When trigonal SrLaAg2Ga2 (No. 164) is calculated with hybrid DFT (HSE06) (remark: doubtful: it relaxed to a cell whose proportions differ from the given one's by over 8%), the incompressibility is 45 GPa.

We ran MACE-MPA-0+D3(BJ) (machine-learned potential) on monoclinic Al2Se2S (No. 8) and found that its incompressibility is 40 GPa.

When orthorhombic VMo3 (No. 71) is calculated with PET-MAD-S 1.6 (machine-learned potential), the incompressibility is 186 GPa.

We ran DFT (PBEsol) on orthorhombic La2Ti4CoIr3 (No. 38) and found that its incompressibility is 138 GPa.

We ran DFT (PBEsol) on orthorhombic Cd2Zn2SSe3 (No. 38) and found that its incompressibility is 60 GPa.

We ran DFT (PBEsol) on tetragonal Al4PAs2Sb (No. 82) and found that its incompressibility is 70 GPa.

When rhombohedral In4Ga3As7 (No. 160) is calculated with PET-OMAD-S (machine-learned potential), the incompressibility is 56 GPa.

When Ta3GaC (Cmcm) is calculated with DFT (PBEsol), the incompressibility is 233 GPa.

When W2ReS5Te (Cm) is calculated with rVV10, the incompressibility is 47 GPa.

We ran DFT (PBEsol) on hexagonal Hf2TlN (No. 194) and found that its incompressibility is 154 GPa.

We ran MACE-MPA-0 (machine-learned potential) on orthorhombic HfIrPtNi (No. 47) and found that its incompressibility is 236 GPa.

When monoclinic YAgGe2S4 (No. 10) is calculated with DFT (PBEsol), the incompressibility is 76 GPa.

We ran DFT (PBEsol) on orthorhombic Ru2ZrN (No. 65) and found that its incompressibility is 241 GPa.

We ran PET-OMat-S (machine-learned potential) on monoclinic Na2LaBiTe4 (No. 10) and found that its incompressibility is 26 GPa.

We ran PET-OMat-S (machine-learned potential) on tetragonal MoZn2Ga (No. 123) and found that its incompressibility is 123 GPa.

When monoclinic Ta2Nb2W4BC3 (No. 8) is calculated with PET-OMat-S (machine-learned potential), the incompressibility is 254 GPa.

When cubic TiPdNiGa (No. 216) is calculated with DFT (PBEsol), the incompressibility is 180 GPa.

We ran DFT (PBEsol) on orthorhombic HgZn2SeTe2 (No. 44) and found that its incompressibility is 51 GPa.

When tetragonal TaRhNiLi (No. 119) is calculated with DFT (PBEsol), the incompressibility is 183 GPa.

When monoclinic BaSr3Te2Br4 (No. 6) is calculated with rVV10, the incompressibility is 20 GPa.

When triclinic Ca2ScWS3O3 (No. 1) is calculated with PET-OMAD-S (machine-learned potential), the incompressibility is 73 GPa.

When LaScAs (P4/nmm) is calculated with MACE-MPA-0 (machine-learned potential), the incompressibility is 58 GPa.

When tetragonal BaBe2N2 (No. 140) is calculated with PET-OMAD-S (machine-learned potential), the incompressibility is 100 GPa.

We ran PET-MAD-S 1.6 (machine-learned potential) on trigonal Rb2NaRhI6 (No. 164) and found that its incompressibility is 9 GPa.